{"compound": "amorphous In-Ga oxide (In:Ga = 1:5)", "system": "O atom (bonded to 3 Ga; 2.90 Å from the defect) at interstitial H (charge -1; as H on metal; nearest metals Ga at 1.7 Å, Ga at 1.8 Å, Ga at 2.3 Å, Ga at 2.8 Å and In at 3.3 Å)", "method": "LAK on r2SCAN geometries", "remark": "such values missed their lab check; a learned potential made the glass; usually not the lowest form at this charge", "¹⁷O QCC (C_Q) [MHz]": 4.36}
{"compound": "outward hopping of N atoms at the stepped (211) facet of Ir", "system": "1.4 N atoms/nm², from the most stable subsurface site within 2.15 Å of the surface to the most stable surface site", "method": "rev-vdW-DF2", "Ea (overall, without ZPE) [eV]": 0.14, "ZPE correction to Ea [eV]": -0.03, "attempt frequency ν0 (T = 300 °C) [s⁻¹]": 8.3e+12}
{"compound": "aqueous conversion of [Y(HO2)2(H2O)5]⁺ (distorted tricapped trigonal prismatic, singlet, ligand bound by 2 O and 2 OH, protonated at coordinated O ×2) to [Y(HO2)2(H2O)6]⁺ (capped square antiprismatic, singlet, ligand bound by 2 O and 1 OH, protonated at O and coordinated O)", "system": "balanced by liquid water; ligand, in any protonation state: peroxide", "method": "ωB97M-V/SMD//B3LYP-D4 with no outer waters", "remark": "not checked against measurements", "standard ΔG at 25 °C [kJ/mol]": 14.7}
{"compound": "clean W(110) surface", "system": "bis(ethylbenzene)molybdenum adsorbed on a full inhibitor layer of 3-hexyne (bound by hexyne → C6H9* + ½ H2; 3.4 per nm²), lateral cell area 1.48 nm², under 10 Pa of gas", "method": "transition-state theory on r2SCAN+rVV10", "remark": "not checked against measurements; a structure isn't fully relaxed; with estimated vibrations", "base-10 logarithm of the equilibrium fractional coverage of the intact adsorbate at 250 °C, without reactions": -7.2}
{"compound": "Si(111), with one H on each top Si atom, then modified (H replaced by F: 0.9 per nm²)", "system": "recoil ejection of SiF from the surface, kick along the outward normal to the group SiF as a whole, which has 3 Si-Si bonds to the surface and whose Si lies 1.63 Å below the highest atom, 1.15 nm² cell at 0 K", "method": "PBEsol on r2SCAN geometries", "remark": "the same calculation in r2SCAN missed its lab check on differences between elements' cohesive energies", "ΔE for removal of neutral SiF to infinity (all atoms frozen) [eV]": 6.10}
{"compound": "substitutional Se on the Te site in freestanding 2H-MoTe2 monolayer", "method": "dielectric-dependent range-separated hybrid r2SCAN", "q at EF = E_VBM + Eg/2 [e]": 0.00, "sole stable charge state [e]": 0.00}
{"compound": "α-cristobalite SiO2(101) terminated by 4.9 non-geminal single silanol groups per nm²", "system": "reaction O-Mo(NtBu)2(NMe2)* → O-MoH(NtBu)2* + MeN=CH2 (β-hydride elimination; following O-H* + Mo(NtBu)2(NMe2)2 → O-Mo(NtBu)2(NMe2)* + HNMe2; the grafted Mo is bonded to one O of the surface), 1.63 nm² supercell", "method": "HSE06-D3(BJ)//r2SCAN+rVV10", "remark": "not checked against measurements", "reaction energy to the separated products [eV]": 2.33, "ΔE_rxn (separated products, best site found) [eV]": 2.19, "reaction energy to the adsorbed products, before desorption [eV]": 1.75, "desorption energy of the volatile product [eV]": 0.58}
{"compound": "wet-etch step in which HF in water breaks the Ge-Si bond of the SiGe cluster model Ge(SiH3)F2-SiH3", "system": "microsolvated by 3 additional H2O, c(etchant) = 1 mol/L, direct path without an adduct", "method": "ωB97M-V/SMD//B3LYP-D4", "remark": "this method missed its lab check; ωB97M-V's barriers for Ge and SiGe are far above those from measured etch rates", "activation free energy at 25 °C (largest rise from the reactants or any earlier minimum) [kJ/mol]": 161.0, "decadic logarithm of the Eyring–Polanyi rate per bond in s⁻¹ at 25 °C with etchant at 1 mol dm⁻³": -15.4, "log10 of the dilute-limit bimolecular TST rate constant per bond in M⁻¹ s⁻¹ at 25 °C": -15.4}
{"compound": "tetragonal rutile SnO2", "system": "interstitial Fe (Fe_{i}), charge state +3, 5 unpaired electrons, free-carrier scattering neglected, directionally averaged", "method": "PBEsol (partly with r2SCAN force constants) + T-matrix and Boltzmann transport", "remark": "the same calculation in r2SCAN missed its lab check on dopants that give free carriers; the defect's scattering is probably a little low; leaves out scattering by the defect's spin or reorientation; rough, as an atom is too loosely held to be harmonic", "n_defect for a 10% reduction in κL at room temperature [cm⁻³]": 1.1e+19, "n_defect for a 50% reduction in κL at room temperature [cm⁻³]": 1.5e+20}
{"compound": "CH2CHCHCH(a) → CH2CHCCH(a) + H(a) on the Ru(10-15) facet", "method": "r2SCAN+rVV10//rev-vdW-DF2", "remark": "not checked against measurements", "ΔEr (each adsorbed species calculated separately) [eV]": -0.45}
{"compound": "monoclinic ZrO2", "system": "N-vacancy pair (N_{O}–V_{O}), charge 0, spin 1/2, on the O site with 4 Zr at a mean 2.21 Å and the O site with 3 Zr at a mean 2.09 Å, about C1 symmetry, nucleus: Zr with 6 O at 2.08 to 2.28 Å and 1 N at 2.21 Å, 6.23 Å from the atom with the most spin", "method": "r2SCAN on HSE06 geometries", "remark": "not checked against measurements", "CQ(⁹¹Zr) [MHz]": -28.3}
{"compound": "unsaturated bond on a Ge atom bonded to three other Ge atoms, close to the interface of SiO2 on Ge(001)", "system": "0.7 Å into the Ge from interface 1, total charge 0, reaction: Ge• + HF → Ge-F + H", "method": "r2SCAN+rVV10", "remark": "one path at one site in one model; the released atom ends up bonded, not free; an end point may not be fully relaxed; not checked against measurements", "forward activation energy [eV]": 1.76, "reverse activation energy [eV]": 1.18, "reaction energy (negative = exothermic) [eV]": 0.58}
{"compound": "wurtzite GaN", "space_group": "P63mc", "system": "As on N's site next to a vacancy of N, charge 0, spin 1/2, about Cs symmetry, nucleus: Ga with 4 N at 1.94 to 1.95 Å, 3.2 Å from the atom with the most spin, mean of 2 alike", "method": "hybrid DFT (HSE06)", "remark": "the isotropic part lacks core polarization", "isotropic hyperfine parameter a(⁶⁹Ga) [MHz]": 42.7, "axial hyperfine coupling constant b of ⁶⁹Ga (with A∥ = a + 2b) [MHz]": 2.21}
{"compound": "4H-SiC", "system": "C-F pair (C_{Si}–F_{C}), lowest-energy configuration for each charge state", "method": "DFT (r2SCAN)", "remark": "not checked against measurements", "minimum principal component of the elastic dipole tensor for q = 0 (positive = expansive) [eV]": -22.6, "intermediate eigenvalue of the elastic dipole tensor in charge state 0 (positive for lattice expansion) [eV]": 3.4, "largest principal value of the elastic dipole tensor in charge state 0 (positive for lattice expansion) [eV]": 9.7}
{"compound": "NiSi2", "space_group": "Fm-3m", "system": "P on Si's site next to a vacancy of Si, in the lowest form on its migration path", "method": "DFT (r2SCAN)", "remark": "not checked against measurements", "lowest principal elastic dipole moment (positive sign: defect expands the lattice) [eV]": -10.4, "intermediate eigenvalue of the elastic dipole tensor (positive for lattice expansion) [eV]": -9.3, "largest principal value of the elastic dipole tensor (positive for lattice expansion) [eV]": -7.9}
{"compound": "the gas-phase dissociation BClBr2 → BBr2 + Cl", "method": "CCSD(T)//ωB97X-D3(BJ)", "remark": "not checked against measurements", "bond dissociation energy D_0 [eV]": 4.98}
{"compound": "Ga-Zn-O in the amorphous phase (Ga:Zn at. ratio 1:5)", "system": "O vacancy (charge +1; the missing O was bonded to 4 Zn; nearest metals Zn at 2.0 Å, Zn at 2.0 Å, Zn at 2.1 Å, Zn at 2.2 Å and Zn at 2.8 Å)", "method": "HSE06 on r2SCAN geometries", "remark": "not checked against measurements; a learned potential made the glass; it may ionize in a larger cell; this form is never the stable one in HSE06", "In, Ga and H hyperfine-induced ESR width (SD of the full spectrum about its centre) [mT]": 2.5, "standard deviation of the full EPR spectrum due to In, Ga and H hyperfine splittings excluding the largest-contributing nucleus [mT]": 0.8, "spin PR (fraction of the ~150-atom supercell)": 0.115}
{"compound": "V8N", "space_group": "P42/mnm", "system": "r2SCAN structure", "method": "DFT-PBEsol", "G/A (ballistic) across (001) [×10¹⁵ S/m²]": 1.07, "G/A (ballistic) across (100) [×10¹⁵ S/m²]": 0.620, "G/A (ballistic) across (110) [×10¹⁵ S/m²]": 0.643, "G/A (ballistic) across (101) [×10¹⁵ S/m²]": 1.03, "G/A (ballistic) across (111) [×10¹⁵ S/m²]": 1.00}
{"compound": "interstitial molecular O2 in low-density amorphous InGaZnO4 (ρ = 5.53 g/cm³)", "method": "DD-PBE0", "remark": "a learned potential made the glass; not checked against measurements, and a related check on crystals missed", "standard deviation over sites beside voids of the effective correlation energy U [eV]": 0.44}
{"compound": "OH-terminated m-HfO2(001) (7.6 bridging OH nm⁻²)", "system": "surface Hf atom (bonded to 6 O, and to O of the adsorbate; 1.1 Å below the adsorbate-free surface's top heavy atom) beside the adsorbed product of the step O-Hf(NEtMe)3* + H2O → O-Hf(NEtMe)2(OH)* + HNEtMe (earlier: Hf(NEtMe)4 binds at O-H and loses NEtMe as HNEtMe), adsorbed at a surface density of 0.95 × 10¹⁴ per cm²", "method": "r2SCAN+rVV10", "remark": "the product may have lower forms", "shortest Hf–O bond [angstrom]": 2.01, "max. Hf-O bond distance [angstrom]": 2.31, "Hf(surface)-O(adsorbate) bond distance [angstrom]": 2.26}
{"compound": "Pb2ZrTiO6", "space_group": "R3m", "system": "interstitial P (P_{i})", "method": "r2SCAN with HSE06 band edges", "remark": "a lower state may be missing; the host's gap is unsure", "transition level (3+/1−) above Ev [eV]": 2.85, "transition level (3+/1−) below Ec [eV]": 1.03}
{"compound": "gas-phase formation of MoO2(SiHCl2)Cl and HCl from MoO2Cl2 and SiH2Cl2 by silylation", "method": "transition-state theory with Eckart tunneling on ωB97M-V//ωB97X-D3(BJ)", "remark": "not checked against measurements", "log10 of the bimolecular rate constant in cm³/(molecule·s) at 100 °C (high-pressure limit)": -38.6, "log10 of the bimolecular rate constant in cm³/(molecule·s) at 200 °C (high-pressure limit)": -33.5, "log10 of the bimolecular rate constant in cm³/(molecule·s) at 300 °C (high-pressure limit)": -30.1, "log10 of the bimolecular rate constant in cm³/(molecule·s) at 400 °C (high-pressure limit)": -27.8}
{"compound": "A-type La2O3", "system": "Ge-N pair (Ge_{La}–N_{O}), charge +2, at a 4-fold site of O, C1 symmetry, local vibrational mode: the 2nd highest of 3 found about its light atoms", "method": "DFT (r2SCAN)", "remark": "further local modes may be missing", "modal KE fraction (nearby O, maximum of 3 values)": 0.35, "fraction of the mode's kinetic energy on a nearby O atom (2nd largest contribution among 3 such atoms)": 0.23, "fractional contribution of the defect's nitrogen atom to the kinetic energy of the mode": 0.14, "fractional contribution to the mode kinetic energy from a Ge neighbour 1.85 Å away from the N of the defect": 0.12, "squared amplitude of the normalized mass-weighted eigenvector on a nearby O atom (3rd largest value among 3 such atoms)": 0.07, "normalized kinetic energy distribution (KED) weight in the mode for a neighboring O atom 1.51 Å away from the defect's N": 0.04}
{"compound": "ZnS", "space_group": "P63mc", "system": "prismatic stacking fault on (11-20), with a shift of 1/2[1-101]", "method": "DFT (r2SCAN)", "normal displacement across the fault (positive for expansion) [angstrom]": 0.255}
{"compound": "Pt/GaSe monolayer with one upper-face Se monovacancy (one Pt atom, no substrate)", "method": "RPBE on r2SCAN+rVV10 geometries", "remark": "the same calculation in r2SCAN+rVV10 missed its lab check; the path crosses beside the opening", "saddle-point energy for permeation relative to the free atom [eV]": -2.70}
{"compound": "F_O in amorphous In-Ga-Zn-O (In:Ga:Zn = 3:2:1)", "system": "charge -1, as a fluoride ion, with two electrons trapped near it, with F bonded to Ga at 1.94 Å, Ga at 2.05 Å, In at 2.45 Å", "method": "DFT (r2SCAN)", "remark": "a learned potential made the glass; in a larger cell the conduction band may take its electrons", "highest harmonic vibrational frequency of the defect atoms (host fixed) [1/cm]": 409, "QTAIM charge of that F atom [e]": -0.82}
{"compound": "amorphous InGaZnO_x (In/Ga/Zn molar ratio 3/1/2)", "system": "Zn atom (neighbours O at 1.87, 1.92, 2.00 and 2.02 Å; nearest metal Zn at 2.86 Å; 2.52 Å from the defect) at interstitial H (charge +1; as a hydroxyl; nearest metals Zn at 2.5 Å, In at 2.5 Å, Zn at 2.7 Å, In at 2.8 Å and Ga at 3.5 Å)", "method": "DFT (r2SCAN)", "remark": "such values missed their lab check; a learned potential made the glass; includes a lasting rearrangement of the glass", "⁶⁷Zn C_Q [MHz]": -25.2, "electric field gradient asymmetry parameter": 0.64}
{"compound": "clean Mo(110) surface", "system": "full inhibitor layer of acetic acid (bound by AcOH → C2H3O* + O* + ½ H2), 3.9 molecules per nm² in a 1.54 nm² surface cell", "method": "optB88-vdW//r2SCAN+rVV10", "remark": "r2SCAN+rVV10 missed its lab check on layers' densities and losses; the first product reacted further", "mean reaction energy per molecule [eV]": -3.25, "reaction energy of re-inserting the least stable molecule into the layer [eV]": -2.69}
{"compound": "otherwise bare (10-10) surface of β-Si3N4 with 6.0 Cl adatoms per nm²", "system": "reaction Cl(g) → Cl(surface), 1.32 nm² supercell", "method": "rev-vdW-DF2//r2SCAN+rVV10", "remark": "not checked against measurements; a rebuilt layer, which a real surface needn't reach", "mean ΔE_rxn from zero up to this coverage [eV]": -3.55}
{"compound": "free pair of neutral beryllium and bromine atoms", "system": "zero of energy at infinitely separated atoms, lowest electronic state obtained", "method": "scalar-relativistic ωB97M-V", "remark": "not checked against measurements", "interaction energy at a separation of 1.4 Å [eV]": 2.415, "interaction energy at a separation of 1.5 Å [eV]": -0.079, "interaction energy at a separation of 1.6 Å [eV]": -1.633}
{"compound": "Si2N2O", "space_group": "Cmc21", "system": "Si-site Sn (Sn_{Si}), charge -1, spin 1/2, about C1 symmetry, nucleus: Si with 1 O at 1.61 Å and 3 N at 1.66 to 1.75 Å, 3.07 Å from the atom with the most spin", "method": "hybrid DFT (HSE06)", "remark": "this charge is never the stable one; the isotropic part lacks core polarization", "eigenvalue of A(²⁹Si) closest to zero [MHz]": 2.76, "median-magnitude eigenvalue of A(²⁹Si) [MHz]": 6.52, "²⁹Si HF tensor principal value Aii (largest in magnitude) [MHz]": 7.48}
{"compound": "P substituting for Sc at the Σ11 (113)[1-10] symmetric tilt grain boundary in L12 Al3Sc", "system": "0.9 solute atoms per nm²", "method": "PBEsol + Landauer transport", "remark": "the same calculation in r2SCAN missed its lab check on pure metals' clean boundaries; may not be converged", "segregation-induced change in GB specific resistance [fΩ m²]": -0.22, "resistance–area product (RA) [fΩ m²]": 1.50, "mean electron reflectance [%]": 46.2, "Landauer G/A [×10¹⁵ S/m²]": 0.3090}